Computed values

With r²SCAN, we obtain for orthorhombic Al2 Be1 N4 Si1 [Pna2_1] a bulk modulus B of 220 GPa.
With r²SCAN, we obtain for orthorhombic Ga2 Mg1 P4 Si1 [Pmn2_1] a bulk modulus B of 83 GPa.
Calculations on monoclinic Bi10 Cr1 Gd1 Ge12 Te36 [C2] with r2SCAN+rVV10 yield a bulk modulus B of 23 GPa.
With r2SCAN+rVV10, we obtain for monoclinic Gd1 Hg7 Li1 S8 Se8 Zn7 [Cm] a bulk modulus B of 57 GPa.